{"formula": "Zn3PbS4", "sg": "P-43m, No. 215", "case": "in the HgZn3S4 lattice", "xc": "r2SCAN", "mean nearest-neighbour (NN) spacing [Å]": 2.356, "Pb-site bond length averaged over the 4 nearest neighbours [Å]": 2.682}
{"formula": "MgYRhCu", "sg": "F-43m", "xc": "TM", "mean atomic volume [Å3/atom]": 17.7}
{"formula": "InTlS", "sg": "Cmcm, No. 63", "case": "-0.8% (001) biaxial strain", "xc": "r2SCAN", "density of electronic states g(E) within roughly 0.2 eV on either side of the Fermi level [states/eV per atom]": 0.167, "ΔE vs. the undeformed cell [meV/atom]": 0.872, "average in-plane normal stress (+ tensile, − compressive) [GPa]": -0.612}
{"formula": "Ga2B2AsP3", "sg": "Pm, No. 6", "case": "in the Al2B2AsP3 lattice", "xc": "SevenNet-l3i5 (machine-learned potential)", "remark": "without LO-TO splitting", "maximum zone-center phonon frequency (no LO-TO splitting) [cm-1]": 673}
{"formula": "ordered MgGe0.5Si0.5", "sg": "Amm2, No. 38", "xc": "HISS", "remark": "doubtful", "Fermi-surface average of v_F [10⁵ m/s]": 8.283}
{"formula": "WRb3O3F3", "sg": "R3, No. 146", "case": "[1-100], [11-20] shear strain component = +4.5%", "xc": "PBEsol", "ΔE vs. the undeformed cell [meV/atom]": 1.510, "shearing stress [GPa]": 0.566}
{"formula": "Na3Ag3Sb2", "sg": "R-3m", "case": "+1% uniaxial strain along [0001]", "xc": "r2SCAN", "mean atomic volume [Å3/atom]": 26.0}
{"formula": "ordered Sn0.25Ge0.75S", "sg": "Pm, No. 6", "xc": "LDA", "mean atomic volume [Å3/atom]": 20.1}